compound & space group & system & theory & remark & result \\
\hline
Cr23C6 & Fm-3m & Mg substituting for Cr (4-fold site), 1 in 23 & HSE06 & - & density of states within about 0.4 eV of the Fermi energy 0.578 states/eV per atom \\
Co3MgO6 & C2/m & Ni replacing Co (site 1 of 2), site fraction 1/9 & PBEsol & - & density of states within about 0.4 eV of the Fermi energy 0.706 states/eV per atom; spin polarization near the Fermi level -28.43 %; total spin moment per cell 1.933 μB; maximum local spin moment 0.252 μB \\
fct PtCo & - & Be replacing Pt, site fraction 1/16 & HSE06 & - & density of states within about 0.4 eV of the Fermi energy 0.361 states/eV per atom; spin polarization near the Fermi level -43.27 %; total spin moment per cell 40.31 μB; maximum local spin moment 2.458 μB \\
GaCaSrSi & Amm2 & Na replacing Ca, site fraction 1/7 & HSE06 & - & density of states within about 0.4 eV of the Fermi energy 0.289 states/eV per atom \\
Nb6C5N & P-31m & neutral interstitial C, supercell of 36 atoms & optB88-vdW & - & density of states within about 0.4 eV of the Fermi energy 0.402 states/eV per atom \\
Pt7Ti & C2/m & - & SOGGA11 & - & density of states within about 0.4 eV of the Fermi energy 0.823 states/eV per atom \\
ordered InP0.8As0.2 & C2/m & neutral In vacancy defect (site 1 of 3), supercell of 30 atoms & r2SCAN & - & density of states within about 0.4 eV of the Fermi energy 0.509 states/eV per atom \\
AuTi2 & I4/mmm & neutral Ti vacancy defect, supercell of 27 atoms & rMS-RPBEl & - & density of states within about 0.4 eV of the Fermi energy 0.830 states/eV per atom \\
BaCa3Al8 & P3m1 & Sc substituting for Ca (next to 12 Al, 3 Ba and 1 Ca), 1 in 9 & HSE06 & - & density of states within about 0.4 eV of the Fermi energy 0.418 states/eV per atom \\
PdNb2 & P4/nmm & Ta replacing Nb (next to 13 Nb and 1 Pd), site fraction 1/16 & r2SCAN & - & density of states within about 0.4 eV of the Fermi energy 0.788 states/eV per atom \\
fluorite-type In2Pt & - & Cr replacing In, site fraction 1/16 & PBEsol & doubtful: a missing or small moment may come from starting with too little spin, or none & density of states within about 0.4 eV of the Fermi energy 0.562 states/eV per atom \\
Zr5Te4 & I4/m & - & r2SCAN+SOC & - & density of states within about 0.4 eV of the Fermi energy 0.632 states/eV per atom \\